DFT results

methylated amorphous SiO2 (a model of SiOCH), with 2.8 Si-CH3 and 1.4 OH per nm², reaction O-H* + SiH(NMe2)3 → O-SiH(NMe2)2* + HNMe2 (SiH(NMe2)3 = tris(dimethylamino)silane) at a full inhibitor layer of (dimethylamino)trimethylsilane (bound by SiMe3(NMe2) + H* → SiC3H9* + C2H7N; 0.7 per nm²), 1.45 nm² cell, gas at 10 Pa by transition-state theory on ωB97M-V//r2SCAN+rVV10 (remark: not checked against measurements; one patch of a glass that a learned potential made; the slab may have a lower form; with estimated vibrations) → log10 of the rate constant of the reaction from the adsorbed state in s⁻¹ (250 °C) -8.5
clean (110) facet of W, reaction [C4H9S]* + Zr(NMe2)4 → NMe2* + [C4H9S]Zr(NMe2)3 (Zr(NMe2)4 = tetrakis(dimethylamido)zirconium) at a full inhibitor layer of butanethiol (bound by BuSH → C4H9S* + ½ H2; 6.1 per nm²), 1.48 nm² supercell, gas pressure 10 Pa by transition-state theory on r2SCAN+rVV10 (remark: not checked against measurements; an inhibitor lifts off the surface, over an unknown barrier; from a constrained structure, not a true saddle; the final products' energy is unknown; with estimated vibrations) → log10 of the net rate per site in s⁻¹, ignoring competing reactions (150 °C) -95.1, log10 of the net rate per site in s⁻¹, ignoring competing reactions (250 °C) -78.3, log10 of the net rate per site in s⁻¹, ignoring competing reactions (350 °C) -66.9
bare TiN(100), bis(acetylacetonato)dioxomolybdenum adsorbed on a full inhibitor layer of butanethiol (bound by BuSH → C4H9S* + ½ H2; 5.6 per nm²), 1.78 nm² cell by transition-state theory on r2SCAN+rVV10 (remark: not checked against measurements; its electronic state is in doubt; the reference layer relaxed to a lower form; with estimated vibrations) → log10 of the rate constant of molecular desorption in s⁻¹ (150 °C) 12.5
amorphous HfO₂ with 6.7 OH/nm², reaction Hf(NMe2)4 → HfC8H24N4(H)* (in which the surface's O-H bond parts, with what it took from the surface in brackets; Hf(NMe2)4 = tetrakis(dimethylamido)hafnium) at a full inhibitor layer of dichlorodimethylsilane (bound by SiMe2Cl2 + H* → SiC2H6Cl* + HCl; 3.3 per nm²), less one molecule per cell,, 1.19 nm² periodic slab model by r2SCAN+rVV10 (remark: not checked against measurements; one patch of a glass that a learned potential made) → transition-state energy (relative to the separated reactants) 0.01 eV, activation barrier (from the adsorbed state) 0.76 eV
hydroxylated monoclinic ZrO2(-111), with 4.5 bridging OH per nm², reaction Ru(acac)3 → Ru(acac)2* + acac* (Ru(acac)3 = tris(acetylacetonato)ruthenium), 1.33 nm² cell, gas at 10 Pa by transition-state theory on optB88-vdW//r2SCAN+rVV10 (remark: r2SCAN+rVV10 missed its lab check on sticking probabilities; a lower, reacted state exists; with estimated vibrations) → log10 of the rate constant of the reaction from the adsorbed state in s⁻¹ (250 °C) 3.4
amorphous Al₂O₃ with 7.2 OH/nm², reaction O-[C3H9Si]* + ZnEt2 → O-ZnEt* + [C3H9Si]Et (ZnEt2 = diethylzinc) at a full inhibitor layer of (dimethylamino)trimethylsilane (bound by SiMe3(NMe2) + H* → SiC3H9* + C2H7N; 2.7 per nm²), 1.11 nm² supercell, gas pressure 10 Pa by transition-state theory on rev-vdW-DF2//r2SCAN+rVV10 (remark: not checked against measurements; one patch of a glass that a learned potential made; the slab has a lower form; with estimated vibrations) → log10 of the rate constant of the reaction from the adsorbed state in s⁻¹ (250 °C) -7.5
clean (110) facet of Mo, MoCl5 adsorbed on a full inhibitor layer of FC6H4NH2 (bound by FC6H4NH2 → C6H5NF* + ½ H2; 2.6 per nm²), 1.54 nm² periodic slab model by r2SCAN+rVV10 (remark: not checked against measurements; the adsorbed precursor is ionized, so this holds only at about one per cell) → molecular adsorption energy (negative if bound) -2.01 eV
clean (111) facet of Cu, RuO4 adsorbed on a full inhibitor layer of octylphosphonic acid (bound by OctPO3H2 → PC8H18O3* + ½ H2; 5.4 per nm²), less one molecule per cell,, 1.48 nm² periodic slab model by transition-state theory on optB88-vdW//r2SCAN+rVV10 (remark: not checked against measurements; it binds more strongly between the inhibitors; the reference layer relaxed to a lower form; with estimated vibrations) → Arrhenius activation energy of molecular desorption (250 °C) 0.46 eV, log10 of the rate constant of molecular desorption in s⁻¹ (150 °C) 9.9, log10 of the rate constant of molecular desorption in s⁻¹ (250 °C) 11.0, log10 of the rate constant of molecular desorption in s⁻¹ (350 °C) 11.7
bare cubic TaN(100), distorted, reaction MoCl5 → MoCl4* + Cl* at a full inhibitor layer of bis(dimethylamino)dimethylsilane (bound by SiMe2(NMe2)2 → SiC4H12N* + C2H6N*; 1.3 per nm²), 1.54 nm² periodic slab model by optB88-vdW//r2SCAN+rVV10 (remark: not checked against measurements; its electronic state is in doubt; the ideal slab's distortion is peculiar to this cell) → transition-state energy (relative to the separated reactants) -4.25 eV, activation barrier (from the adsorbed state) 1.19 eV, shift of the transition-state energy by the inhibitor (inhibited less uninhibited surface, each at its best site) 2.49 eV, reaction energy (from the separated reactants to the adsorbed products) -4.97 eV
H/Si(110) (1 H on each first-layer Si), reaction Si-H* + Si3H8 → Si-SiH3* + SiH3(SiH3), 1.25 nm² periodic slab model by rev-vdW-DF2//r2SCAN+rVV10 (remark: not checked against measurements) → reaction energy (from the separated reactants to the adsorbed products) -0.36 eV, reaction energy (from the separated reactants to the separated products) -0.16 eV, desorption energy of the gaseous product 0.20 eV
a-Si₃N₄ with 4.3 NH₂/nm² and 4.3 NH/nm², tricarbonyl(trimethylenemethane)ruthenium adsorbed on a full inhibitor layer of 1,2-ethanedithiol (bound by ethanedithiol + NH2* → C2H5S2* + NH3; 3.4 per nm²), less one molecule per cell,, 1.16 nm² periodic slab model by transition-state theory on rev-vdW-DF2//r2SCAN+rVV10 (remark: not checked against measurements; one patch of a glass that a learned potential made; the reference layer relaxed to a lower form; the slab has a lower form; with estimated vibrations) → Arrhenius activation energy of molecular desorption (250 °C) 0.58 eV, log10 of the rate constant of molecular desorption in s⁻¹ (150 °C) 10.6, log10 of the rate constant of molecular desorption in s⁻¹ (250 °C) 12.0, log10 of the rate constant of molecular desorption in s⁻¹ (350 °C) 12.9
clean (0001) facet of Co, reaction [C4H10O3P]* + Ru(tmm)(CO)3 → [C4H10O3P]Ru(tmm)(CO)2* + CO (Ru(tmm)(CO)3 = tricarbonyl(trimethylenemethane)ruthenium) at a full inhibitor layer of butylphosphonic acid (bound by BuPO3H2 → PC4H10O3* + ½ H2; 5.4 per nm²), less one molecule per cell,, 1.47 nm² periodic slab model by r2SCAN+rVV10 (remark: an unconfirmed saddle) → reacting Ru-O distance at the transition state 2.29 Å, reacting Ru-C distance at the transition state 2.47 Å
bare Ru(10-10), reaction Hf(NMe2)4 → C8H23HfN4* + H* (by C-H scission; Hf(NMe2)4 = tetrakis(dimethylamido)hafnium) at a full inhibitor layer of (dimethylamino)trimethylsilane (bound by SiMe3(NMe2) → SiC5H14N* + ½ H2; 2.2 per nm²), less one molecule per cell,, 0.92 nm² cell by optB88-vdW//r2SCAN+rVV10 (remark: not checked against measurements; crowded by its periodic images; its electronic state is in doubt; r2SCAN+rVV10's magnetism here may be an artefact) → activation barrier (from the adsorbed state) 0.59 eV
wurtzite CoO(0001) with 5.7 bridging OH per nm² (a model of cobalt's native oxide), H2 adsorbed on a full inhibitor layer of 3-hexyne (bound by hexyne + H* → C6H11*; 2.8 per nm²), 1.40 nm² cell by r2SCAN+rVV10 (remark: this method missed its lab check on layers' densities and losses) → molecular adsorption energy (negative if bound) -0.04 eV
bare W₂N(001) with the tetragonal β-Mo₂N structure, reaction Ru(EtCp)2 → C14H17Ru* + H* (by C-H scission, on the surface's metal atoms; Ru(EtCp)2 = bis(ethylcyclopentadienyl)ruthenium) at a full inhibitor layer of (dimethylamino)trimethylsilane (bound by SiMe3(NMe2) → SiC5H14N* + ½ H2; 2.0 per nm²), less one molecule per cell,, 1.46 nm² periodic slab model by optB88-vdW//r2SCAN+rVV10 (remark: not checked against measurements; an unconfirmed saddle; its electronic state is in doubt; the slab has a lower form) → transition-state energy (relative to the separated reactants) -0.45 eV, activation barrier (from the adsorbed state) 0.44 eV, shift of the transition-state energy by the inhibitor (inhibited less uninhibited surface, each at its best site) 2.96 eV
Si0.5Ge0.5(100)-(2×1), with one H on each dimer atom, reaction Si-H* + Si3H8 → Si-SiH(SiH3)2* + H2, 1.22 nm² cell by HSE06-D3(BJ)//r2SCAN+rVV10 (remark: not checked against measurements; one random arrangement of the alloy) → reaction energy (from the separated reactants to the adsorbed products) -0.82 eV, reaction energy (from the separated reactants to the separated products) -0.73 eV, desorption energy of the gaseous product 0.09 eV